DFT results

When Al(dmap)(CH3)2 adsorbed on Al/Cu-terminated η2-CuAl(001) (axes b < c < a) (dmap: 1-dimethylamino-2-propoxide) is calculated with rev-vdW-DF2 (remark: this method missed its lab check), the adsorption energy E<sub>ads</sub> (negative = bound) is -1.91 eV and the E<sub>form</sub> (ref. Al(s), CH<sub>4</sub>(g), H<sub>2</sub>O(g), NH<sub>3</sub>(g), H<sub>2</sub>(g)) is 2.31 eV.
We ran PBEsol on HSE06 geometries on the Zr<sub>Hf</sub>–Nb<sub>Hf</sub> complex in baddeleyite-type hafnium oxide (charge -1, spin 1, about C1 symmetry, nucleus: Hf with 7 O at 2.04 to 2.26 Å, 3.41 Å from the atom with the most spin) (remark: hardly checked against measurements for such a metal; the isotropic part lacks core polarization) and found that its ¹⁷⁷Hf isotropic hyperfine parameter a<sub>iso</sub> is 6.85 MHz and its axial part (A∥ − A<sub>iso</sub>)/2 of the ¹⁷⁷Hf hyperfine tensor is -0.13 MHz.
We ran LAK ΔSCF on r2SCAN geometries on a Ga atom (neighbours O at 1.84, 1.90 and 1.90 Å; H at 1.53 Å; nearest metal Ga at 3.00 Å; 1.53 Å from the defect) at interstitial H (charge -1; as H on metal; nearest metals Ga at 1.5 Å, Ga at 2.7 Å, Ga at 2.9 Å, In at 3.2 Å and Ga at 3.3 Å) in amorphous In-Ga oxide (In:Ga = 1:5) (remark: not checked against measurements; a learned potential made the glass; usually not the lowest form at this charge; includes a lasting rearrangement of the glass; without the cell's charged background, about 0.2 eV higher per unit of positive charge) and found that its Ga 2p core-level binding energy shift relative to the Ga average in the defect-free film is 0.11 eV.
We ran r2SCAN+rVV10 on a surface O atom (bonded to H, and to C of the adsorbate; accepting an H bond from O, donating an H bond to O; 1.3 Å above the adsorbate-free surface's top heavy atom) beside reacted MeCHO (turned into C2H5O2 (with OH from the slab, on Ti)) on anatase TiO<sub>2</sub>(001) hydroxylated to 4.7 terminal OH groups/nm² (areal coverage of 0.78 per square nanometer) (remark: the real surface's full reconstruction is left out; other products may be lower) and found that its d_O-H is 0.98 angstrom, its r(O_surf–C_ads) is 1.42 angstrom, its H···A contact length of the accepted hydrogen bond (D = O) is 1.61 angstrom and its donated H-bond length (H···O) is 1.88 angstrom.